[DFT (PBEsol)] Pb2SSe (No. 8), neutral V_S (site 2 of 3), 36-atom cell: calculated gap between filled and empty levels = 0.056 eV
[hybrid DFT (HSE06)] (110) AgLuCs2F6 surface (No. 225), 12.9 Å film: calculated band gap = 4.4 eV
[DFT (LDA)] SnGeBi2Te5 (No. 160), neutral V_Ge, 36-atom cell, from the pure elements (remark: doubtful: it includes the strain energy of another functional's geometry): formation energy = 1.7 eV
[DFT (PBEsol)] Pt2Pd4LaSb (No. 115): density of states within about 0.4 eV of the Fermi level = 0.361 states/eV per atom, energy of mixing from LaPd6Sb and LaPt6Sb in the P4/mmm structure = -12.17 meV/atom
[DFT (PBEsol)] MgH6Cu3O6Cl2 (P-3m1), neutral O vacancy, 36-atom cell, from the pure elements: formation energy = 2.9 eV
[DFT (r2SCAN)] Sc3O (No. 193), neutral V_Sc, 24-atom cell: mean outward shift of the defect site's first shell of neighbours = 0.167 Å, largest shift of a host atom = 0.171 Å
[DFT (PBEsol)] MgZn2S3 (Imm2), (010) surface, 5.8 Å film: calculated band gap = 2.5 eV
[PET-OMat-S (machine-learned potential)] τ-Co23B6, As_Co (next to 3 B), 1 in 23: substitution energy = 1.7 eV
[DFT (r2SCAN)] Al5Ni4Co (No. 12): calculated band gap = 0.0 eV
[r2SCANh] Sc2Ba2O5 (No. 55): calculated widest gap near the Fermi level = 3.909 eV, calculated gap between filled and empty levels = 3.909 eV
[DFT (r2SCAN)] MgZn3S2Se2 (Pm): lattice constant a = 5.572 Å, lattice constant b = 3.944 Å, lattice constant c = 7.953 Å
[hybrid DFT (HSE06)] ilmenite MnCoO3: calculated widest gap near the Fermi level = 2.212 eV, calculated gap between filled and empty levels = 2.212 eV, largest spin moment on one atom = 2.715 μB